Zr3Y2Si4 in P4_12_12, (100) surface; r2SCAN+rVV10; work function 3.81 eV
ThNi2P2 in P4/nmm, (112) surface, no spin; r2SCAN; work function 3.78 eV
NbTi2Si in P4_2/n, (100) surface; r2SCAN; work function 3.86 eV
Rh2MgGe in Fm-3m, (110) surface; r2SCAN; work function 4.41 eV
Zr2YN3 in I4/mmm, (110) surface; r2SCAN; work function 1.80 eV
Ti4C3 in C2/m, (311) surface; PBEsol; work function 3.56 eV
GaPd5As in P4/mmm, (100) surface; r2SCAN; work function 4.57 eV
Heusler GaTiNi2 in Fm-3m, (331) surface, no spin; PBEsol; work function 4.01 eV
RuTmCe in Pnma, (011) surface; r2SCAN; work function 2.61 eV
La2Ni7 in R-3m, (0001) surface; r2SCAN; work function 2.73 eV
Pd5Ca in P6/mmm, (21-30) surface; r2SCAN; work function 4.08 eV
AgO in P21/c, (111) surface; r2SCAN; work function 5.89 eV